Relaxed structures from a DFT study of these cases:
- an N dangling bond (backed by two Si) with O in place of the N near the interface of Si3N4 on the polar faces of GaN
- an N dangling bond (backed by two Si) near the interface of Si3N4 on the polar faces of GaN

They can include metastable forms and reference structures, such as a clean host or a free molecule. Learned potentials proposed many of the starting structures, and made any amorphous part.

A periodic cell (Ga75H20N145OSi50), relaxed in r2SCAN:
291
Lattice="11.4786 0 0 -0.4415 11.4701 0 -0.2932 -0.2245 23.9293" pbc="T T T"
H 7.222 10.246 0.017
N 10.168 1.202 0.446
N 9.171 4.347 0.722
N 1.684 0.383 0.849
N 6.986 1.927 0.803
N 3.852 2.684 0.85
N 6.132 4.949 0.788
N -0.043 6.494 0.793
N 10.536 9.573 0.822
N 4.3 11.048 0.76
N 0.764 3.524 0.865
N 3.04 5.742 0.911
N 5.256 8.04 0.898
N 2.139 8.794 0.875
N 8.296 7.318 0.962
N 7.413 10.364 1.003
Ga 8.731 2.453 1.259
Ga 9.238 10.922 1.297
Ga 6.525 0.231 1.444
Ga 3.371 0.86 1.448
Ga 0.411 1.639 1.361
Ga 5.695 3.135 1.429
Ga 4.738 6.23 1.433
Ga 1.751 6.982 1.434
Ga 10.123 7.795 1.437
Ga 0.834 10.128 1.399
Ga 2.578 4.045 1.492
Ga 10.926 4.778 1.518
Ga 7.849 5.522 1.493
Ga 3.886 9.292 1.468
Ga 6.988 8.579 1.565
N 0.352 1.705 3.346
N 8.785 2.468 3.283
N 9.212 10.906 3.293
N 6.525 0.163 3.399
N 3.471 0.916 3.403
N 5.651 3.23 3.384
N 2.564 3.963 3.434
N 10.952 4.769 3.425
N 7.87 5.516 3.411
N 4.809 6.285 3.402
N 1.685 7.048 3.415
N 10.088 7.817 3.383
N 3.898 9.333 3.401
N 0.806 10.093 3.384
N 6.991 8.582 3.471
Ga 1.678 0.417 3.988
Ga 10.086 1.201 3.99
Ga 7.006 1.959 3.964
Ga 3.898 2.698 4.035
Ga 0.801 3.462 4.031
Ga 9.192 4.223 4.021
Ga 6.094 5 4.034
Ga 3.02 5.77 4.004
Ga -0.065 6.559 4.049
Ga 8.333 7.306 4.045
Ga 2.115 8.832 4.03
Ga 10.522 9.624 3.993
Ga 7.451 10.398 4.002
Ga 4.336 11.12 4.048
Ga 5.215 8.059 4.057
N 6.999 1.963 5.937
N 1.683 0.437 5.965
N 10.086 1.202 5.96
N 3.899 2.718 5.987
N 0.806 3.483 5.982
N 9.199 4.249 5.967
N 6.106 5.01 5.976
N 3.018 5.778 5.969
N -0.077 6.558 5.995
N 8.327 7.322 5.982
N 5.216 8.075 5.995
N 2.124 8.855 5.983
N 10.519 9.631 5.953
N 7.446 10.394 5.959
N 4.336 11.136 5.997
Ga 6.551 0.186 6.596
Ga 3.441 0.942 6.618
Ga 0.373 1.705 6.628
Ga 8.754 2.465 6.594
Ga 5.668 3.221 6.596
Ga 2.574 3.998 6.61
Ga 10.971 4.762 6.602
Ga 7.871 5.532 6.579
Ga 4.778 6.281 6.604
Ga 1.706 7.064 6.595
Ga 10.092 7.86 6.606
Ga 6.991 8.609 6.578
Ga 3.887 9.352 6.612
Ga 0.803 10.133 6.619
Ga 9.205 10.893 6.611
N 8.75 2.484 8.546
N 5.662 3.227 8.55
N 7.869 5.556 8.514
N 1.712 7.077 8.539
N 6.987 8.621 8.523
N 6.54 0.185 8.562
N 3.44 0.956 8.575
N 0.381 1.715 8.601
N 2.574 4.006 8.569
N 10.985 4.777 8.555
N 4.783 6.279 8.553
N 10.098 7.896 8.556
N 3.888 9.348 8.553
N 0.81 10.142 8.592
N 9.203 10.902 8.572
Ga 9.195 4.29 9.126
Ga -0.062 6.593 9.129
Ga 8.323 7.348 9.118
Ga 5.228 8.073 9.138
Ga 10.079 1.218 9.193
Ga 6.986 1.969 9.189
Ga 3.894 2.738 9.213
Ga 0.827 3.502 9.238
Ga 6.119 5.008 9.161
Ga 3.008 5.792 9.193
Ga 2.128 8.851 9.208
Ga 7.435 10.389 9.186
Ga 4.312 11.133 9.169
Ga 1.702 0.436 9.276
Ga 10.537 9.674 9.27
N 9.188 4.342 11.049
N -0.068 6.639 11.049
N 8.33 7.38 11.034
N 10.056 1.246 11.132
N 6.131 4.987 11.116
N 3.001 5.804 11.14
N 5.241 8.046 11.076
N 4.271 11.097 11.108
N 6.986 1.962 11.161
N 3.896 2.754 11.169
N 0.823 3.527 11.238
N 2.142 8.837 11.163
N 7.423 10.393 11.157
N 1.715 0.438 11.259
N 10.547 9.748 11.3
Ga 10.954 4.868 11.632
Ga 6.47 0.156 11.706
Ga 8.768 2.567 11.691
Ga 7.863 5.625 11.707
Ga 4.789 6.256 11.704
Ga 10.079 7.906 11.707
Ga 6.989 8.589 11.703
Ga 3.927 9.287 11.727
Ga 0.343 1.713 11.844
Ga 5.663 3.221 11.773
Ga 1.67 7.057 11.789
Ga 3.487 0.966 11.859
Ga 2.603 4.051 11.901
Ga 9.123 11.003 11.855
Ga 0.918 10.114 11.972
H 3.785 1.135 13.443
H 0.186 1.517 13.38
N 6.098 -0.003 13.54
N 8.941 2.964 13.543
N 10.783 5.217 13.557
N 8.069 5.785 13.626
N 4.998 6.117 13.609
N 9.978 7.843 13.604
N 6.971 8.291 13.604
N 1.392 7.165 13.71
N 4.056 8.703 13.727
N 2.963 4.265 13.773
N 9.029 0.007 13.911
N 5.583 3.153 13.877
N 1.554 9.868 13.907
H -0.023 4.559 13.983
H 6.558 3.4 14.087
Si 9.145 4.587 14.067
Si 8.393 7.425 14.141
H 4.27 9.646 14.091
Si -0.232 6.857 14.211
Si 5.484 7.622 14.197
H 0.406 2.678 14.41
Si 4.555 4.66 14.358
Si 2.364 8.392 14.426
H 9.328 10.986 14.467
Si 5.596 1.339 14.56
Si 6.968 11.178 14.59
Si 8.83 1.721 14.693
N 0.529 3.413 15.113
Si 2.166 3.885 15.216
Si 0.879 10.68 15.18
N 7.254 1.374 15.263
N 1.513 0.882 15.463
N 10.665 10.686 15.644
N 9.194 4.345 15.738
N 3.384 2.772 15.849
N 4.67 0.497 15.903
N 10.075 1.848 15.903
N -0.407 6.776 15.944
N 5.682 7.645 15.932
N 8.47 7.843 15.857
N 6.626 10.179 15.908
N 4.709 4.881 16.111
N 2.784 8.15 16.12
Si 10.595 3.463 16.154
Si -0.106 0.842 16.27
Si 3.012 1.213 16.277
H 9.038 5.138 16.344
N 1.952 5.254 16.303
Si 7.052 8.592 16.445
Si 4.332 8 16.846
N 1.305 10.155 16.812
Si 9.834 7.589 16.875
Si 5.344 10.924 16.889
Si 4.548 3.369 16.994
Si 0.481 5.71 17.027
H 6.449 2.119 17.052
Si 3.4 5.383 17.166
Si -0.346 10.231 17.264
Si 2.57 9.374 17.478
N 4.303 9.644 17.458
N -0.379 4.197 17.584
N 5.719 2.395 17.716
N 2.564 1.409 17.922
H 6.928 6.063 17.891
N 10.379 8.91 17.91
N -0.132 0.338 17.978
N 9.515 6.45 18.101
N 3.758 6.791 18.14
N 7.135 8.784 18.149
N 6.914 0.15 18.158
N 3.496 4.041 18.205
H 2.013 0.673 18.338
N 0.735 6.718 18.403
H 8.851 2.178 18.658
Si 8.059 6.011 18.843
Si 7.432 10.38 18.873
Si 2.688 2.767 18.969
Si 5.952 1.295 19.139
Si 10.165 3.909 19.084
Si 2.187 7.205 19.117
N 9.735 2.226 19.16
N 2.22 8.932 19.151
Si 10.745 6.567 19.344
Si 10.424 0.68 19.441
N 8.452 4.439 19.382
N 9.044 10.655 19.492
Si 10.204 9.277 19.638
Si 6.61 8.131 19.728
N 5.036 -0.054 19.927
N 1.371 3.1 20.045
Si 4.375 6.252 19.991
N 3.9 2.289 20.071
N -0.427 5.05 20.054
N 5.482 4.899 20.179
N 4.993 7.892 20.246
N 2.596 5.994 20.304
N 7.636 6.902 20.268
N 6.694 9.769 20.309
N 6.47 2.477 20.361
N 10.093 7.749 20.354
N 2.19 0.324 20.509
Si 7.211 4.019 20.47
N 0.067 9.911 20.476
Si 1.775 10.024 20.526
Si 1.174 4.766 20.72
Si 3.82 0.731 20.781
Si 4.962 3.345 20.764
Si 4.858 9.77 20.786
Si 1.18 1.608 21.083
H -0.288 10.654 21.087
N 11.044 0.934 21.153
Si 8.85 7.387 21.511
N 3.21 9.863 21.599
Si 7.333 10.108 21.915
N 8.403 0.306 22.121
N 7.39 4.278 22.201
N 8.299 8.779 22.294
N 4.549 3.619 22.41
N 0.768 4.912 22.406
N 5.581 10.152 22.391
H 7.596 0.845 22.456
N 4.111 0.926 22.462
Si 9.846 1.261 22.512
N 10.154 3.039 22.534
N 9.554 6.015 22.456
O 0.46 7.667 22.493
N 1.71 2.324 22.566
H 5.523 6.09 22.587
Si 8.995 4.389 22.884
Si -0.201 6.328 22.926
Si 4.08 10.804 22.942
Si 5.817 4.692 22.977
Si 3.452 2.387 23.06
Si 0.408 3.391 23.069
H 10.252 9.265 23.729
H 5.003 7.855 23.807
H 1.731 8.467 23.781
H 7.99 7.21 23.876

A periodic cell (Ga75H20N145OSi50, charge +1, net moment 1 μB), relaxed in r2SCAN:
291
Lattice="11.4786 0 0 -0.4415 11.4701 0 -0.2932 -0.2245 23.9293" pbc="T T T"
H 7.244 10.322 0.014
N 10.168 1.241 0.443
N 0.052 6.67 0.491
N 9.19 4.423 0.679
N 6.996 1.98 0.786
N 3.846 2.729 0.836
N 0.759 3.594 0.835
N 6.136 4.996 0.753
N 3.068 5.791 0.842
N 2.185 8.88 0.803
N 10.544 9.659 0.751
N 4.309 11.103 0.783
N 8.308 7.373 0.907
N 5.271 8.093 0.883
N 1.686 0.478 1.011
N 7.424 10.416 1.003
Ga 8.733 2.524 1.25
Ga 1.793 7.039 1.342
Ga 10.136 7.853 1.317
Ga 9.231 10.987 1.312
Ga 6.55 0.289 1.448
Ga 0.326 1.774 1.394
Ga 5.71 3.198 1.406
Ga 10.951 4.919 1.401
Ga 7.849 5.58 1.448
Ga 4.761 6.275 1.406
Ga 0.83 10.122 1.384
Ga 3.474 0.945 1.487
Ga 2.59 4.109 1.459
Ga 3.936 9.347 1.495
Ga 7.005 8.627 1.552
N 0.363 1.755 3.337
N 8.804 2.52 3.262
N 10.974 4.855 3.321
N 1.698 7.112 3.327
N 10.116 7.867 3.284
N 0.825 10.155 3.33
N 9.226 10.953 3.286
N 6.539 0.213 3.396
N 3.476 0.963 3.408
N 5.66 3.275 3.362
N 2.576 4.02 3.397
N 7.881 5.566 3.367
N 4.82 6.331 3.372
N 3.917 9.379 3.406
N 7.008 8.627 3.453
Ga 1.688 0.471 4.014
Ga 10.085 1.248 3.999
Ga 7.018 2.012 3.965
Ga 3.91 2.764 4.035
Ga 0.81 3.542 4
Ga 9.216 4.287 3.977
Ga 6.109 5.047 4.018
Ga 3.031 5.828 3.98
Ga -0.046 6.623 4.007
Ga 8.36 7.35 4.009
Ga 2.135 8.873 4.017
Ga 10.528 9.661 3.968
Ga 7.46 10.438 4.007
Ga 5.239 8.093 4.057
Ga 4.359 11.165 4.065
N 7.013 1.999 5.927
N 0.813 3.522 5.946
N 9.221 4.287 5.923
N 3.025 5.819 5.938
N -0.06 6.596 5.949
N 8.351 7.357 5.946
N 10.538 9.66 5.92
N 1.692 0.469 5.961
N 10.099 1.235 5.95
N 3.906 2.755 5.974
N 6.12 5.045 5.954
N 5.231 8.107 5.985
N 2.132 8.891 5.956
N 7.46 10.426 5.952
N 4.347 11.172 5.996
Ga 6.567 0.22 6.604
Ga 3.454 0.979 6.631
Ga 0.382 1.746 6.631
Ga 8.768 2.507 6.588
Ga 5.68 3.257 6.596
Ga 2.581 4.038 6.603
Ga 10.982 4.803 6.59
Ga 7.89 5.566 6.562
Ga 4.789 6.311 6.601
Ga 1.716 7.098 6.593
Ga 10.108 7.889 6.599
Ga 7.01 8.635 6.577
Ga 3.899 9.381 6.614
Ga 0.812 10.16 6.629
Ga 9.221 10.921 6.611
N 8.763 2.504 8.535
N 5.671 3.244 8.541
N 10.997 4.799 8.537
N 7.885 5.573 8.495
N 4.792 6.295 8.543
N 1.721 7.097 8.53
N 10.114 7.913 8.544
N 7.001 8.634 8.516
N 3.895 9.364 8.547
N 6.552 0.201 8.558
N 3.449 0.975 8.576
N 0.393 1.736 8.595
N 2.581 4.027 8.555
N 0.821 10.156 8.59
N 9.22 10.915 8.565
Ga 9.209 4.308 9.13
Ga -0.05 6.609 9.14
Ga 8.339 7.361 9.123
Ga 5.238 8.089 9.143
Ga 10.089 1.234 9.198
Ga 6.997 1.986 9.192
Ga 3.902 2.759 9.221
Ga 0.837 3.523 9.245
Ga 6.133 5.025 9.159
Ga 3.017 5.808 9.202
Ga 2.138 8.866 9.228
Ga 7.448 10.403 9.19
Ga 4.322 11.147 9.18
Ga 1.711 0.449 9.289
Ga 10.549 9.686 9.29
N 8.349 7.379 11.035
N 10.067 1.244 11.135
N 9.201 4.342 11.051
N 6.145 4.987 11.107
N 3.008 5.804 11.144
N -0.056 6.637 11.057
N 5.248 8.049 11.077
N 4.28 11.096 11.112
N 6.996 1.962 11.156
N 3.899 2.76 11.172
N 0.831 3.529 11.238
N 2.149 8.835 11.181
N 7.433 10.396 11.154
N 1.721 0.43 11.267
N 10.558 9.745 11.318
Ga 6.479 0.156 11.717
Ga 8.777 2.566 11.7
Ga 10.963 4.87 11.656
Ga 7.875 5.625 11.718
Ga 4.8 6.252 11.707
Ga 10.095 7.899 11.736
Ga 7.002 8.588 11.706
Ga 5.672 3.22 11.779
Ga 1.678 7.052 11.819
Ga 3.936 9.284 11.756
Ga 3.494 0.967 11.866
Ga 0.354 1.713 11.855
Ga 2.606 4.054 11.927
Ga 9.129 11.001 11.872
Ga 0.932 10.105 12.016
H 3.77 1.118 13.447
H 0.211 1.515 13.391
N 6.101 -0.019 13.547
N 8.947 2.943 13.552
N 10.796 5.193 13.587
N 8.085 5.771 13.633
N 5.013 6.093 13.603
N 10.002 7.814 13.632
N 6.985 8.276 13.594
N 1.405 7.116 13.741
N 4.06 8.672 13.746
N 2.953 4.262 13.802
N 9.025 -0.019 13.933
N 5.581 3.125 13.866
H -0.012 4.527 14.003
N 1.567 9.804 13.966
H 6.552 3.371 14.091
Si 9.151 4.565 14.083
Si 8.404 7.414 14.15
H 4.265 9.61 14.129
Si 5.497 7.601 14.196
Si -0.215 6.828 14.267
Si 4.559 4.638 14.357
H 0.446 2.645 14.451
Si 2.386 8.325 14.484
H 9.322 10.953 14.481
Si 5.594 1.313 14.574
Si 6.958 11.158 14.619
Si 8.832 1.702 14.711
N 0.551 3.384 15.152
N 7.252 1.358 15.279
Si 2.175 3.887 15.268
Si 0.892 10.578 15.263
N 1.515 0.786 15.514
N 9.206 4.316 15.75
N 10.666 10.621 15.688
N 4.652 0.437 15.907
N 10.092 1.818 15.912
N 3.364 2.718 15.854
N 5.694 7.633 15.908
N 8.472 7.851 15.858
N 6.587 10.159 15.93
N -0.385 6.774 16.019
N 4.71 4.812 16.091
Si 10.613 3.441 16.172
N 2.804 8.026 16.175
Si -0.11 0.784 16.285
Si 3.017 1.155 16.284
H 9.047 5.104 16.364
N 1.953 5.235 16.402
Si 7.039 8.573 16.442
Si 9.806 7.572 16.899
Si 4.376 7.911 16.902
N 1.288 10.009 16.91
Si 5.268 10.844 16.921
Si 4.537 3.319 16.983
H 6.418 2.036 17.069
Si 3.449 5.374 17.204
Si 0.499 5.73 17.151
Si -0.366 10.176 17.31
N 4.246 9.557 17.544
N 11.073 4.183 17.618
Si 2.509 9.144 17.612
N 5.693 2.337 17.727
H 6.797 6.024 17.842
N 2.592 1.327 17.937
N -0.148 0.297 18.01
N 10.307 8.892 17.956
N 9.388 6.412 18.08
N 4.066 6.679 18.102
N 6.856 0.098 18.181
N 3.496 3.982 18.205
N 7.086 8.747 18.156
H 2.037 0.588 18.341
H 8.751 2.109 18.631
N 0.595 6.718 18.597
Si 7.919 5.971 18.791
Si 2.672 2.708 18.939
Si 7.378 10.337 18.884
N 9.634 2.177 19.133
Si 10.059 3.857 19.053
Si 5.92 1.25 19.155
N 8.354 4.407 19.336
Si 10.357 0.654 19.419
Si 10.549 6.479 19.363
N 2.097 8.816 19.36
N 8.983 10.639 19.52
Si 6.503 8.107 19.718
Si 10.13 9.262 19.669
Si 4.278 6.263 19.821
Si 1.585 7.237 19.937
N 4.976 -0.09 19.967
N 1.306 3.003 19.989
N 3.804 2.281 20.135
N 10.927 4.949 20.079
N 5.43 4.885 20.171
N 7.501 6.846 20.248
N 2.57 5.849 20.274
N 9.922 7.731 20.329
N 4.895 7.906 20.278
N 6.638 9.735 20.322
N 6.397 2.454 20.376
Si 7.115 4.019 20.433
N 2.139 0.289 20.528
Si 1.13 4.637 20.609
N -0.029 9.863 20.622
Si 1.699 10.026 20.608
Si 3.77 0.72 20.797
Si 4.895 3.351 20.751
Si 4.781 9.711 20.808
N 10.982 0.92 21.142
Si 1.123 1.568 21.058
H -0.394 10.673 21.131
O 0.7 7.219 21.477
Si 8.701 7.361 21.462
N 3.132 9.842 21.703
Si 7.267 10.076 21.914
N 8.362 0.272 22.159
N 7.363 4.296 22.173
N 0.78 4.809 22.322
N 9.557 6.014 22.346
N 8.214 8.731 22.323
N 4.514 3.628 22.412
N 5.535 10.127 22.415
H 7.558 0.811 22.502
N 4.065 0.92 22.482
Si 9.796 1.255 22.481
N 10.114 3.026 22.521
N 1.649 2.24 22.58
H 5.486 6.122 22.552
Si -0.159 6.236 22.584
Si 8.968 4.395 22.828
Si 5.785 4.727 22.929
Si 3.439 2.399 23.042
Si 0.364 3.342 23.039
Si 4.061 10.811 22.956
H 1.966 8.663 23.711
H 10.173 9.405 23.658
H 7.952 7.314 23.826
H 5.017 7.928 23.792

A periodic cell (Ga75H20N145OSi50, charge +2), relaxed in r2SCAN:
291
Lattice="11.4786 0 0 -0.4415 11.4701 0 -0.2932 -0.2245 23.9293" pbc="T T T"
H 7.242 10.313 0.019
N 10.161 1.239 0.442
N 0.046 6.665 0.492
N 9.188 4.416 0.679
N 6.994 1.975 0.794
N 3.842 2.721 0.837
N 0.76 3.578 0.836
N 6.132 4.987 0.757
N 2.175 8.876 0.819
N 10.543 9.654 0.767
N 4.304 11.101 0.785
N 1.687 0.457 0.892
N 3.056 5.785 0.896
N 8.305 7.365 0.914
N 5.267 8.089 0.885
N 7.419 10.413 1.007
Ga 8.74 2.51 1.256
Ga 10.133 7.858 1.328
Ga 9.232 10.98 1.316
Ga 0.379 1.705 1.375
Ga 5.697 3.182 1.413
Ga 10.951 4.897 1.407
Ga 4.774 6.277 1.412
Ga 1.771 7.057 1.358
Ga 0.837 10.18 1.385
Ga 6.536 0.281 1.453
Ga 3.398 0.915 1.471
Ga 2.577 4.075 1.469
Ga 7.85 5.573 1.455
Ga 3.925 9.347 1.498
Ga 7.003 8.624 1.557
N 0.356 1.752 3.338
N 8.798 2.514 3.264
N 10.97 4.847 3.325
N 1.695 7.1 3.334
N 10.11 7.857 3.292
N 9.222 10.947 3.291
N 6.535 0.207 3.4
N 3.474 0.957 3.409
N 5.656 3.268 3.366
N 2.572 4.015 3.403
N 7.875 5.559 3.371
N 4.813 6.324 3.374
N 3.913 9.373 3.41
N 0.819 10.137 3.35
N 7.004 8.62 3.457
Ga 1.682 0.461 3.997
Ga 10.088 1.243 3.994
Ga 7.015 2.004 3.965
Ga 3.905 2.746 4.032
Ga 0.8 3.524 3.998
Ga 9.212 4.279 3.977
Ga 6.106 5.038 4.018
Ga 3.025 5.819 3.987
Ga -0.053 6.614 4.01
Ga 8.356 7.344 4.01
Ga 2.126 8.873 4.019
Ga 10.53 9.655 3.97
Ga 7.458 10.434 4.006
Ga 5.233 8.093 4.057
Ga 4.35 11.164 4.06
N 7.009 1.995 5.931
N 0.811 3.518 5.949
N 9.218 4.282 5.926
N 3.022 5.813 5.944
N 8.347 7.351 5.949
N 10.532 9.654 5.928
N 1.689 0.464 5.961
N 10.095 1.231 5.952
N 3.902 2.751 5.977
N 6.115 5.04 5.957
N -0.063 6.59 5.954
N 5.228 8.101 5.987
N 2.13 8.882 5.964
N 7.456 10.42 5.955
N 4.344 11.167 5.999
Ga 6.563 0.215 6.598
Ga 3.447 0.972 6.622
Ga 0.38 1.738 6.624
Ga 8.766 2.5 6.584
Ga 5.676 3.251 6.592
Ga 2.577 4.032 6.6
Ga 10.98 4.797 6.587
Ga 7.888 5.561 6.559
Ga 4.786 6.306 6.599
Ga 1.712 7.093 6.593
Ga 10.105 7.884 6.596
Ga 7.007 8.63 6.572
Ga 3.896 9.376 6.609
Ga 0.809 10.157 6.62
Ga 9.218 10.917 6.606
N 8.762 2.501 8.537
N 5.668 3.241 8.544
N 10.994 4.795 8.54
N 7.882 5.569 8.497
N 4.789 6.292 8.547
N 1.719 7.092 8.535
N 10.111 7.908 8.546
N 6.999 8.629 8.516
N 3.893 9.36 8.55
N 6.55 0.198 8.559
N 3.447 0.972 8.578
N 0.392 1.732 8.597
N 2.579 4.023 8.559
N 0.82 10.154 8.592
N 9.218 10.913 8.566
Ga 9.206 4.304 9.123
Ga -0.053 6.605 9.134
Ga 8.337 7.358 9.116
Ga 5.237 8.087 9.136
Ga 10.088 1.231 9.192
Ga 6.997 1.981 9.183
Ga 3.899 2.755 9.212
Ga 0.833 3.518 9.237
Ga 6.132 5.022 9.151
Ga 3.015 5.805 9.195
Ga 2.135 8.863 9.218
Ga 7.447 10.399 9.179
Ga 4.321 11.145 9.169
Ga 1.709 0.448 9.282
Ga 10.547 9.683 9.276
N 8.347 7.378 11.034
N 10.068 1.244 11.135
N 9.2 4.34 11.051
N 6.145 4.987 11.107
N -0.058 6.636 11.058
N 5.248 8.047 11.077
N 7.434 10.392 11.149
N 4.279 11.094 11.109
N 6.996 1.958 11.156
N 3.899 2.759 11.178
N 0.831 3.53 11.242
N 3.009 5.801 11.151
N 2.146 8.832 11.181
N 1.723 0.432 11.275
N 10.556 9.742 11.316
Ga 10.96 4.869 11.647
Ga 6.482 0.15 11.702
Ga 8.777 2.564 11.693
Ga 7.876 5.624 11.705
Ga 4.804 6.252 11.696
Ga 10.093 7.899 11.725
Ga 7.002 8.589 11.697
Ga 3.934 9.283 11.74
Ga 5.677 3.219 11.761
Ga 1.675 7.052 11.806
Ga 3.499 0.963 11.856
Ga 0.351 1.714 11.855
Ga 2.606 4.05 11.906
Ga 9.13 11 11.857
Ga 0.926 10.105 11.997
H 0.209 1.532 13.396
N 6.106 -0.036 13.536
H 3.824 1.132 13.451
N 8.937 2.945 13.551
N 10.786 5.195 13.585
N 8.077 5.776 13.632
N 5.014 6.092 13.604
N 9.997 7.81 13.629
N 6.981 8.282 13.594
N 1.409 7.102 13.744
N 4.055 8.668 13.746
N 2.966 4.271 13.818
N 9.027 -0.018 13.93
N 5.584 3.126 13.871
H -0.025 4.525 13.996
N 1.554 9.787 13.967
H 6.561 3.361 14.086
Si 9.143 4.565 14.081
H 4.261 9.608 14.12
Si 8.398 7.42 14.15
Si 5.496 7.611 14.195
Si -0.222 6.823 14.267
H 0.446 2.659 14.45
Si 4.592 4.634 14.366
Si 5.591 1.303 14.541
Si 2.387 8.322 14.479
H 9.325 10.952 14.474
Si 6.962 11.152 14.61
Si 8.829 1.699 14.702
N 0.544 3.397 15.155
N 7.245 1.353 15.263
Si 2.153 3.917 15.287
Si 0.881 10.569 15.262
N 1.512 0.78 15.505
N 10.659 10.622 15.691
N 9.197 4.324 15.75
N 4.649 0.455 15.895
N 10.088 1.824 15.908
N 3.336 2.743 15.858
N 5.693 7.634 15.907
N 8.47 7.855 15.858
N 6.581 10.16 15.926
N -0.385 6.781 16.021
N 4.721 4.815 16.097
Si 10.6 3.447 16.175
N 2.806 8.023 16.176
Si -0.119 0.786 16.283
Si 3.011 1.156 16.264
H 9.038 5.115 16.36
N 1.955 5.255 16.415
Si 7.037 8.576 16.444
Si 9.803 7.579 16.902
Si 4.379 7.914 16.905
N 1.281 10.006 16.908
Si 5.274 10.86 16.914
Si 4.543 3.327 16.983
H 6.421 2.038 17.067
Si 3.458 5.386 17.212
Si 0.487 5.741 17.161
Si -0.372 10.183 17.314
N 4.232 9.571 17.522
N 11.069 4.194 17.617
Si 2.498 9.146 17.623
N 5.678 2.32 17.715
H 6.803 6.024 17.837
N 2.586 1.337 17.917
N -0.145 0.306 18.01
N 10.304 8.896 17.96
N 9.391 6.421 18.088
N 4.074 6.688 18.106
N 6.849 0.102 18.176
N 3.496 3.983 18.196
N 7.077 8.754 18.156
H 1.975 0.621 18.288
H 8.743 2.115 18.65
N 0.592 6.726 18.605
Si 7.92 5.974 18.792
Si 2.671 2.707 18.938
Si 7.374 10.345 18.887
N 9.639 2.184 19.128
Si 10.058 3.861 19.056
Si 5.903 1.245 19.16
N 8.359 4.412 19.338
Si 10.361 0.664 19.429
Si 10.548 6.489 19.375
N 2.097 8.819 19.359
N 8.981 10.649 19.513
Si 6.504 8.116 19.724
Si 10.123 9.275 19.67
Si 4.284 6.271 19.83
Si 1.585 7.241 19.949
N 4.973 -0.097 19.959
N 1.313 3.01 19.978
N 3.831 2.271 20.101
N 10.938 4.954 20.077
N 5.432 4.887 20.159
N 7.504 6.852 20.246
N 2.576 5.853 20.272
N 9.91 7.744 20.335
N 4.896 7.91 20.279
N 6.639 9.742 20.324
N 6.4 2.461 20.357
Si 7.122 4.023 20.439
N 2.138 0.297 20.513
Si 1.14 4.639 20.619
N -0.031 9.867 20.617
Si 1.698 10.036 20.612
Si 3.77 0.717 20.796
Si 4.895 3.354 20.75
Si 4.778 9.713 20.819
N 10.984 0.923 21.142
Si 1.125 1.573 21.061
H -0.398 10.667 21.145
O 0.69 7.22 21.465
Si 8.694 7.363 21.478
N 3.128 9.849 21.696
Si 7.259 10.085 21.922
N 8.359 0.278 22.153
N 7.364 4.292 22.172
N 0.78 4.819 22.326
N 9.556 6.012 22.339
N 8.199 8.733 22.324
N 4.512 3.627 22.406
N 5.527 10.134 22.411
H 7.562 0.811 22.524
N 4.075 0.927 22.471
Si 9.799 1.252 22.503
N 1.668 2.279 22.549
N 10.122 3.029 22.515
H 5.487 6.111 22.549
Si -0.164 6.241 22.599
Si 8.971 4.387 22.835
Si 5.787 4.718 22.939
Si 3.431 2.394 23.048
Si 0.372 3.342 23.045
Si 4.051 10.817 22.968
H 1.95 8.671 23.727
H 10.19 9.412 23.674
H 7.946 7.302 23.834
H 5.016 7.925 23.795
